DFT results

ωB97M-V//PBE0-D3(BJ) gives the gas-phase reaction CH2C(NH2)NH2 → CH2CNH2 + NH2 (remark: not checked against measurements) a ΔrH(298 K) of 427.0 kJ mol⁻¹. RPBE ΔSCF on r²SCAN+rVV10 geometries gives a C atom (bonded to H and 2 C; one of 3 alike) of intact adsorbed pyridine on bare Al(111) slab (coverage 0.91 per nm²) (remark: not checked against measurements; a charge-transfer final state, so the main line may lie higher) a core-level C 1s binding-energy shift (relative to C bonded to H and 2 C in gaseous pyridine, 1.39 and 1.39 Å from its heavy neighbours, after adding the adsorbate-free surface's work function) of -1.67 eV. binary-encounter-Bethe (BEB) theory on Hartree-Fock orbitals with an ωB97M-V threshold gives gaseous P(OMe) (name: methoxophosphorus) (remark: not checked against measurements) a Maxwellian EII rate coefficient at kT_e = 2 eV of 3.5e-16 m³/s, a Maxwellian EII rate coefficient at kT_e = 3 eV of 2.2e-15 m³/s, a Maxwellian EII rate coefficient at kT_e = 5 eV of 1.2e-14 m³/s and a Maxwellian EII rate coefficient at kT_e = 10 eV of 5.5e-14 m³/s. ωB97M-V/SMD//B3LYP-D4 with 12 explicit outer waters gives the [Sn(H₂PO₄)(H₂O)₄]⁺ cation in water (roughly square pyramidal, singlet, ligand bound by 1 phosphoryl O, protonated at phosphoryl O ×2; ligand, in any protonation state: phosphate) a net intrinsic atomic orbital charge of the outer-sphere water molecules of 0.44 e. r2SCAN predicts that a vacant O site with NH introduced, near the interface of amorphous Al₂O₃ on amorphous In₃GaZn₂O₈ (0.4 Å into the amorphous In3GaZn2O8 from interface 1) (remark: one site in one model; a metastable level in HSE06; the glass itself may hold the carrier; the same calculation in HSE06 missed its lab check) has an Et − Ev (+2/+1), a-In₃GaZn₂O₈ of 0.89 eV and an Et − Ev (+1/0), a-In₃GaZn₂O₈ of 0.17 eV. LDA on r²SCAN+rVV10 geometries gives a free-standing (0001) film of 6 cation layers cut from wurtzite (P63mc) AlN (2×2 cell, with 3 × (F⁻ added on the positive face and H⁺ added on the negative face) per 33 Å² cell) (remark: not checked against measurements) a surface energy (mean of both faces, relative to the crystal and free HF at 0 K) of -0.09 J m-2, an excess energy over bulk wurtzite (space group P63mc) and isolated HF at 0 K of -15.0 meV per cation and a reaction energy relative to the bare film per pair of charges added to the surfaces, with uptake of HF (negative if favorable) of -5.265 eV. harmonic transition-state theory on optB88-vdW//rev-vdW-DF2 gives *Hf(NH₂)Cl → *Hf(NH₂) + *Cl on the Hf/N-terminated HfN(100) facet (remark: the same calculation in rev-vdW-DF2 missed its lab check on barriers; the program warned about an electronic state) a log10 of the rate constant of the forward reaction in s⁻¹ at 200 °C of 1.0, a log10 of the rate constant of the forward reaction in s⁻¹ at 300 °C of 3.0, a log10 of the rate constant of the forward reaction in s⁻¹ at 400 °C of 4.4 and a log10 of the site-normalized backward rate constant in s⁻¹ at unit coverages, 300 °C of 11.0. rev-vdW-DF2 predicts that one Ge atom filling a single Ni vacancy 2.1 Å beneath the Al/Ni-terminated (110) facet of NiAl (remark: this method missed its lab check on pure metals; metastable, as a structure with a displaced host atom lies lower) has a Ge-on-Ni substitutional formation energy E_form with chemical potentials from the elemental solids (Ni ferromagnetic) of 1.86 eV and a segregation energy E_seg with respect to the same type of site at a depth of 4.2 Å (negative if this site is favoured) of -0.60 eV. r2SCAN gives a Zn atom (bonded to 4 O; to 5 O without the defect; 2.21 Å from the defect) at an O vacancy (charge +2; the missing O was bonded to 1 In and 3 Zn; nearest metals Zn at 2.2 Å, Zn at 2.6 Å, In at 2.7 Å, Zn at 2.7 Å and Zn at 3.3 Å) in amorphous InGaZnO_x (In/Ga/Zn molar ratio 3/1/1) (remark: not checked against measurements; a learned potential made the glass; without the cell's charged background, about 0.2 eV higher per unit of positive charge; with the core hole its sign may differ) an initial-state ΔBE(Zn 1s) vs. the Zn mean in the defect-free film of 0.34 eV and an initial-state chemical shift of the Zn 1s XPS binding energy from the same atom's defect-free value of 0.29 eV. LAK on r²SCAN geometries predicts that a Ga atom (bonded to 4 O at 1.84 to 1.89 Å) in amorphous InGaZnO_x (In/Ga/Zn molar ratio 2/1/1) (defect-free, quenched sample 1) (remark: such values missed their lab check; a learned potential made the glass) has a ⁷¹Ga QCC (C_Q) of 21.0 MHz. r²SCAN+rVV10 gives a free-standing (010) film of 6 cation layers cut from antipolar orthorhombic (Pbca) ZrO2 (indexed on a 10.1 × 5.3 × 5.1 Å cell, at +3% biaxial strain, bare) (remark: not checked against measurements) a σ11 for bulk material strained to match the film (axis 1 along the 5.24 Å in-plane cell edge, tension positive) of 12.18 GPa, an in-plane stress σ orthogonal to the 5.24 Å cell vector (bulk reference at the same strain, + tensile, − compressive) of 11.42 GPa and an in-plane shear stress along the 5.24 Å cell axis (absolute value, bulk reference at the same strain) of 0.00 GPa. rev-vdW-DF2 gives the reaction MoF2* → MoF* + F* on Mo(321) (remark: this method missed its lab check) a transition-state energy relative to the adsorbed reactant of 0.02 eV.